Computed values

B2 MoW (Pm-3m), 1 + 1 superlattice
functional: WC
elastic Debye temperature θD: 414.6 K

Li4CaPbP2H2 (Amm2), superlattice, 1/1 stacking
functional: WC
density of states within about 0.4 eV of the Fermi energy: 0.095 states/eV per atom

CrW3 (Immm)
functional: r2SCAN
average volume per atom: 14.9 Å³ per atom

Sn2ZnCdTe4 (P3m1), 1 + 1 superlattice
functional: r2SCAN+rVV10
density: 5.538 g cm⁻³
average nearest-neighbour interatomic distance: 2.770 Å
cell parameter a: 4.331 Å
average distance between Zn and its 4 nearest neighbours: 2.638 Å
average distance between Cd and its 4 nearest neighbours: 2.765 Å

Pt2Pd2SiGe (P4/nmm), superlattice, 2/2 stacking
functional: PBEsol
enthalpy of formation: -0.58 eV per atom

CdSiN2 (I-42d)
functional: TM
electron effective mass m*: 0.31 mₑ

ZrTiSSe3 (Cm)
functional: BEEF-vdW
density of states within about 0.4 eV of the Fermi energy: 0.230 states/eV per atom

Rb2Al2BiAsH2 (Pm), superlattice, 1/1 stacking
functional: TASK
remark: doubtful
hole conductivity effective mass (directional harmonic mean): 0.286 mₑ

LaCoInGaBi (Pmmm), superlattice, 1/1 stacking
functional: vdW-DF
compression modulus: 52 GPa

TaNi4Zn (F-43m)
functional: HSE06
remark: doubtful: it includes the strain energy of another functional's geometry
enthalpy of formation: -0.12 eV per atom

chromium mononitride (Pnma)
functional: LDA
calculated E_gap: 0.00 eV

VNiGe (P-6m2)
functional: PET-OMat-S (machine-learned potential)
enthalpy of formation: -0.27 eV per atom